First-principles data

Q: What does DFT (LDA) give for CoPtSi<sub>4</sub> in P4/mmm?
A: The density of states N(E) averaged over approximately E<sub>F</sub> ± 0.2 eV is 0.206 states/eV per atom.